We ran r²SCAN+U shifted to the HSE06 gap on Ruddlesden–Popper SrLa₂Fe₂O₇ in I4/mmm, #139 and found that its real part of the refractive index at 589 nm with the electric field perpendicular to c is 2.21 and its n (E ∥ c, λ = 589 nm) is 2.23. When Rb₂ZrAs₂ in Ibam, #72 is calculated with r²SCAN+rVV10, the band center ε_4p − E_VBM of occupied As states is -1.58 eV. We ran r2SCAN meta-GGA on HoAl3 in R-3m and found that its ⟨V_Bader⟩(Ho) is 17.0 Å3 and its ⟨V_Bader⟩(Al) is 19.6 Å3. We ran r²SCAN+rVV10 shifted to the HSE06 gap on KYCdBr₆ in P3̄1c, #163 and found that its real part of the refractive index at 589 nm with the electric field perpendicular to c is 1.86 and its n (E ∥ c, λ = 589 nm) is 1.83.